First-principles data

Q: What does transition-state theory on RPBE//r²SCAN+rVV10 give for the etch step (*O)2SiF2 + HF(g) + H2O(g) → (*O)SiF3 + *OH + H2O(g) (HF breaking the Si-O back bond, with H2O as the proton's relay; once the site has reacted with 1 HF) on α-cristobalite SiO2 (101) slab, NH2 coverage 4.9 nm⁻² (1.63 nm² cell) (remark: r2SCAN+rVV10 missed its lab check on barriers; the surface is metastable, as it has a lower form)?
A: The log10 of the rate constant in s⁻¹ for reaction from the adsorbed state at 25 °C is -16.8, the log10 of the rate constant in s⁻¹ for reaction from the adsorbed state at 250 °C is -4.9 and the log10 of the rate constant in s⁻¹ for reaction from the adsorbed state at 600 °C is 1.4.

Q: What does transition-state theory on RPBE//r²SCAN+rVV10 give for the etch step (*Ge)2(*GeH)Ge(SH) + HF(g) + H2O(g) → (*Ge)2GeF(SH) + *GeH2 + H2O(g) (HF breaking the Ge-Ge dimer bond, with H2O as the proton's relay) on Ge(100)-(2×1) with one SH and one H on each dimer, all SH on the same side of the dimer row (at a site where one Ge atom starts bonded to S at 2.26, Ge at 2.45, Ge at 2.46, Ge at 2.50 Å, 1.28 nm² cell) (remark: r2SCAN+rVV10 missed its lab check on barriers)?
A: The log10 of the rate constant (s⁻¹) from the adsorbed state at 25 °C is -16.6 and the log10 of the rate constant (s⁻¹) from the adsorbed state at 250 °C is -4.6.

Q: What does transition-state theory on ωB97M-V//r²SCAN+rVV10 give for the reaction O-H* + AlMe3 → O-AlMe2* + CH4 (first ligand exchange) on hydroxylated monoclinic HfO2(-111), with 2.3 terminal OH, 2.3 bridging OH and 2.3 H2O per nm² (1.31 nm² cell) (remark: r2SCAN+rVV10 missed its lab check on barriers; other bonds change too)?
A: The log10 of the rate constant in s⁻¹ from the adsorbed state at 100 °C is 5.8, the log10 of the rate constant in s⁻¹ from the adsorbed state at 200 °C is 7.4, the log10 of the rate constant in s⁻¹ from the adsorbed state at 300 °C is 8.5 and the log10 of the rate constant in s⁻¹ from the adsorbed state at 400 °C is 9.2.

Q: What does transition-state theory on HSE06-D3(BJ)//r²SCAN+rVV10 give for the reaction Si-H* + Sb(NMe2)3 → Si-Sb(NMe2)2* + HNMe2 (ligand exchange on a hydrogen-ended surface) on 2×1-reconstructed Si(100) with each dimer atom terminated by one H (1.18 nm² cell) (remark: not checked against measurements)?
A: The log10 of the rate constant in s⁻¹ from the adsorbed state at 100 °C is 5.7, the log10 of the rate constant in s⁻¹ from the adsorbed state at 200 °C is 7.1, the log10 of the rate constant in s⁻¹ from the adsorbed state at 300 °C is 8.1 and the log10 of the rate constant in s⁻¹ from the adsorbed state at 400 °C is 8.7.